When a (116)-oriented surface of Ca2ScPt7As3 (#119) is calculated with r²SCAN, the γ_surf is 1.14 J/m^2.
When Ba5SrO6 (#12) is calculated with GGA-PBEsol, the E_f is -2.62 eV per atom.
We ran r²SCAN on the (110) surface of NbCoSn (F-43m) (no spin) and found that its γ_surf is 2.29 J/m^2.
When In2GeTe (#122) is calculated with GGA-PBEsol, the ρ is 5.53 g cm⁻³, the E_compound − E_competing phases is 44 meV atom⁻¹ and the electronic DOS g(EF) is 0.00 per eV per atom.
When YNiBN (#129) is calculated with r2SCAN+rVV10, the V/N is 11.3 A^3/atom.
We ran r2SCAN+rVV10 on In2SbTe (#141) and found that its elongation of the Wulff shape is 1, its flatness of the equilibrium crystal habit is 1.02, its ⟨γ⟩_Wulff is 0.44 J/m^2, its formation energy E_f of 5 nm NPs is -0.149 eV per atom and its area fraction of {001} facets in the Wulff shape is 25.6 %.
When a (100)-oriented surface of Ca3GaO (#221) is calculated with r²SCAN (remark: on the Ca2O side of (100), N next to Ca, H to Ca and O), the r2SCAN E_act for NH3_ads dissociation is 0.60 eV and the DFT-r2SCAN transition-state energy for bond cleavage in NH3 is -0.01 eV.
We ran r²SCAN on a (001)-oriented surface of ScHfSb (#139) (slab: large) and found that its H adsorption energy (r2SCAN) is -0.14 eV.
When a (201)-oriented surface of Y4BSe3 (#65) is calculated with r²SCAN, the work function is 2.97 eV.
When Y15TiSe16S16 (#5) is calculated with r²SCAN, the E_f is -1.91 eV per atom.
We ran r2SCAN+rVV10 on the (211) surface of Pb3Sn (P-4m2) and found that its γ_surf is 0.39 J/m^2.
When beta-ZnP2 (#14) is calculated with DD-r2SCANH with spin-orbit coupling, the bandgap difference (lowest direct − fundamental, DD-r2SCANH) is 0.00 eV.
We ran r2SCAN+U+rVV10 on ilmenite-type ZnMnO3 and found that its V/N is 9.7 A^3/atom.
When CuZn3InS5 (#1) is calculated with r²SCAN, the bulk modulus K is 76 GPa.
When TiSeCl (P21/m) is calculated with HSE06+D3, the calculated band-gap energy is 1.19 eV.
When a (10-17)-oriented surface of dolomite-type CaSn(BO3)2 is calculated with r²SCAN, the γ_surf is 1.04 J/m^2.